Compound & Space group & Functional & Shear modulus [GPa] & Young's modulus [GPa] & Poisson ratio & Density [g/cm³] & Hydrostatic bulk modulus [GPa] & Universal anisotropy index & experimental value \\
\hline
La3Y12Sc & P4/mmm & r2SCAN & 25.2 & 61.7 & 0.22 & 4.68 & 37.1 & 1.2 & - \\
VB (vanadium monoboride) & #62 & r2SCAN & 251 & 583 & 0.16 & 5.70 & 287 & 0.07 & VB (CrB type, Cmcm): density = 5.44 g/cm³ (pycnometry) \\